DFT results

Within HSE06 on r²SCAN geometries, an O atom (bonded to 1 In and 2 Ga; 2.97 Å from the defect) at an O vacancy holding one H (charge -1; as H on metal; the missing O was bonded to 3 In; nearest metals In at 2.0 Å, In at 2.2 Å, In at 2.3 Å, Ga at 3.2 Å and Zn at 3.6 Å) in low-density amorphous InGaZnO4 (4.75 g/cm³) (remark: such values missed their lab check; a learned potential made the glass; it may ionize in a larger cell; metals trap two of the electrons, and in HSE06 such forms are almost never as stable as charge +1) is found to have a ¹⁷O C_Q of 6.70 MHz.
Within r2SCAN, an O atom (bonded to 1 In, 1 Ga and 1 Zn; 3.28 Å from the defect) at an O vacancy holding one H (charge -1; as H on metal; the missing O was bonded to 2 In and 1 Zn; nearest metals In at 1.7 Å, In at 2.1 Å, Zn at 2.1 Å, In at 3.4 Å and In at 3.5 Å) in amorphous oxide with a metal composition of In:Ga:Zn = 4:2:3 (remark: such values missed their lab check; a learned potential made the glass; metals trap two of the electrons, and in HSE06 such forms are almost never as stable as charge +1) is found to have a ¹⁷O C_Q of 4.19 MHz and an asymmetry parameter of the nuclear quadrupole interaction of 0.81.
Within r²SCAN with semicore states, an O atom (bonded to 2 In, 1 Ga and 1 Zn at 1.92 to 2.23 Å) in amorphous oxide with a metal composition of In:Ga:Zn = 2:1:2 (pristine structure from quench run 3) (remark: such values missed their lab check; a learned potential made the glass; the sign means little, as η is near 1) is found to have a ¹⁷O C_Q of -1.87 MHz.
An O atom (bonded to 1 In, 1 Ga and 1 Zn at 1.83 to 2.05 Å) in amorphous oxide with a metal composition of In:Ga:Zn = 2:1:3 (pristine structure from quench run 2) was studied in r²SCAN with semicore states (remark: such values missed their lab check; a learned potential made the glass; the sign means little, as η is near 1), where its ¹⁷O C_Q equals 4.39 MHz.